## Pt(111)–N-terminated Ta2N(−12−11) interface
r2SCAN+rVV10 results
remark: this method failed its lab check
ideal work of separation: 4.12 J/m^2
work of adhesion (lesser of the work of separation and twice the metal surface energy): 4.12 J/m^2
wetting angle: 16 degrees

## IrGe(001) [Pnma] on GdNbO4(010) [C2/c]
r2SCAN+rVV10 results
remark: this method failed a lab check: work of separation
ideal work of separation: 0.70 J/m^2

## TiSi(210) [Pnma] on Sb2TeSe2(0001) [R3m]
r2SCAN+rVV10 results
remark: this method failed a lab check: work of separation
ideal work of separation: 0.63 J/m^2

## P63/m Ba4Ta2O9(0001) on Immm CsO(011)
r2SCAN+rVV10 results
ideal work of separation: 0.66 J/m^2
minimum interfacial distance: 2.65 Å
interfacial dipole energy: 0.65 eV

## Cu(110) [Fm-3m] on HgIn(01-12) [R-3m]
r2SCAN+rVV10 results
ideal work of separation: 2.26 J/m^2
minimum interfacial distance: 2.67 Å
work function difference (Cu minus HgIn): 0.53 eV

## HgCdTe2(100) [P-4m2] [zincblende (110)] on Ba2ZnAs2(010) [Ibam]
r2SCAN+rVV10 results
ideal work of separation: 0.48 J/m^2
minimum interfacial distance: 2.76 Å
interfacial dipole energy: 1.74 eV

## YNi2(111) [Fd-3m] on Ag3Sn(100) [Pmmn]
r2SCAN+rVV10 results
ideal work of separation: 2.30 J/m^2
minimum interfacial distance: 2.65 Å
work function difference (YNi2 minus Ag3Sn): -1.23 eV

## La(001)–Ti2N(111) interface
r2SCAN+rVV10 results
ideal work of separation: 1.96 J/m^2
work of adhesion (lesser of the work of separation and twice the metal surface energy): 1.68 J/m^2
wetting angle: 0 degrees
equilibrium interfacial distance d_0: 2.46 Å

## YPt3(110) [Pm-3m] on MnF2(100) [P4_2/mnm]
r2SCAN+rVV10 results
remark: this method failed a lab check: work of separation
ideal work of separation: 1.65 J/m^2

## TlI(111) [Cmcm] on NaHoS2(0001) [R-3m]
r2SCAN+rVV10 results
ideal work of separation: 0.52 J/m^2
minimum interfacial distance: 2.87 Å
interfacial dipole energy: 2.31 eV

## Ca(111)–ZrN(110) interface
r2SCAN+rVV10 results
ideal work of separation: 2.43 J/m^2
work of adhesion (lesser of the work of separation and twice the metal surface energy): 1.12 J/m^2
wetting angle: 0 degrees
equilibrium interfacial distance d_0: 2.04 Å

## Re(0001)–SrF2(110) interface
r2SCAN+rVV10 results
remark: this method failed a lab check: a work of adhesion's change between two substrates
ideal work of separation: 0.51 J/m^2
work of adhesion (lesser of the work of separation and twice the metal surface energy): 0.51 J/m^2
wetting angle: 147 degrees

## CrGeTe3(0001) [R-3] on CdS(10-10) [P6_3mc]
r2SCAN+rVV10 results
ideal work of separation: 0.37 J/m^2
minimum interfacial distance: 3.13 Å
interfacial dipole energy: -0.80 eV

## P-3m1 La2O2S(0001) on P-3m1 MgBe2N2(0001)
r2SCAN+rVV10 results
ideal work of separation: 0.64 J/m^2
minimum interfacial distance: 1.74 Å
interfacial dipole energy: -0.82 eV

## FeRh(110) [Pm-3m] on IrP3(110) [Im-3]
r2SCAN+rVV10 results
remark: this method failed a lab check: work of separation
ideal work of separation: 2.97 J/m^2

## CsAgO(101) [I4/m] on Ta3N5(001) [Cmcm]
r2SCAN+rVV10 results
ideal work of separation: 1.04 J/m^2
minimum interfacial distance: 1.97 Å
interfacial dipole energy: -2.36 eV